Compound; Space group; Case; Method; Result
MnZnTe₂; P3̄m1; (101̄0) facet, 7.1 Å thick layer; PBE; net spin moment 1.20 Bohr magnetons per atom
Cu2HfP2; P-3m1; -; PBE; electronic DOS in a window of about ±0.2 eV centered on the Fermi energy 0.124 states/eV per atom
BaMoAsPO₈; Cm; -; SevenNet-l3i5 (machine-learned potential); "S-wave velocity of the polycrystalline material 2.547 km s⁻¹; Debye temperature from elastic constants 338.9 K"
Cd₄TeSe₂S; P4̄2m; -; Stillinger-Weber (force field); "S-wave velocity of the polycrystalline material 2.291 km s⁻¹; Debye temperature from elastic constants 248.5 K"
GaB2As3; Cm; neutral As-on-Ga antisite, 30-atom cell; r2SCAN; "avg. 1NN radial relaxation around the defect (+ outward, − inward) 0.136 angstrom; displacement d_max of the most displaced host atom 0.201 angstrom"
Ni₂MnGa; I4/mmm; (100) facet, 5.6 Å thick layer; PBEsol; vacuum work function 4.53 eV
cadmium dichloride (CdCl₂); R3̄m; nanosheet, 3L; LDA; energy of cleavage 0.14 J/m2
Ba4HfZr3S12; P-1; -; rev-vdW-DF2; electron band mass 0.28 m_e